Computed values

We ran r²SCAN+rVV10 on a shorted capacitor of polar (Pca21) Hf0.5Zr0.5O2 (001) between W(110) electrodes (8 cation planes thick, ordered alloy, bcc W strained to fit the film, abrupt single-domain model, polarization counted from cubic fluorite, with Y in place of all the outermost cations and 1/2 O removed for each outermost cation at its top interface, at the bottom electrode) (remark: this method missed its lab check; includes any change in the interface's bonding) and found that its switching-induced shift of the electron injection barrier (P away from minus toward the electrode) is -0.54 eV, its electron barrier change ΔΦn upon switching, scaled to the thick-film limit (polarization away from the electrode minus toward it) is -0.61 eV and its λ_eff of the electrode/film interface is -0.049 Å.
We ran PBEsol on r²SCAN+rVV10 geometries on a polar o-phase (Pca21) Hf₀.₅Zr₀.₅O₂ (001) layer between two grounded Si-terminated CoSi₂ (001) contacts (8 cation planes thick, ordered alloy, fluorite-type CoSi2 strained to fit the film, abrupt single-domain model, polarization counted from cubic fluorite, with 1 O removed for each outermost cation at its top interface, at the bottom electrode) (remark: the same calculation in r2SCAN+rVV10 missed its lab check; the electrode is strained by up to 5.1%; includes any change in the interface's bonding) and found that its switching-induced shift of the electron injection barrier (P away from minus toward the electrode) is -0.22 eV.
We ran PBEsol on r²SCAN+rVV10 geometries on a shorted capacitor of wurtzite Al0.67Sc0.33N (0001) between SrO-ended SrNbO3(001) electrodes (8 cation planes thick, ordered alloy with zigzag chains of the rarer cation, cubic perovskite SrNbO3 strained to fit the film, abrupt single-domain model) (remark: the same calculation in r2SCAN+rVV10 missed its lab check; an electrode reconstructed; carriers spilled into the film in r2SCAN+rVV10, so barriers and fields reflect a pinned band edge, not the interface; includes any change in the interface's bonding) and found that its switching-induced shift of the electron injection barrier (P away from minus toward the electrode) is 2.08 eV.
When a wurtzite Al₀.₆₇Sc₀.₃₃N(0001) film sandwiched between two Pt(111) electrodes under short-circuit boundary conditions (8 cation planes thick, ordered alloy with zigzag chains of the rarer cation, at +2% biaxial strain, fcc Pt strained to fit the film, abrupt single-domain model) is calculated with LDA on r²SCAN+rVV10 geometries (remark: the same calculation in r2SCAN+rVV10 missed its lab check; includes any change in the interface's bonding), the switching-induced shift of the electron injection barrier (P away from minus toward the electrode) is -0.08 eV.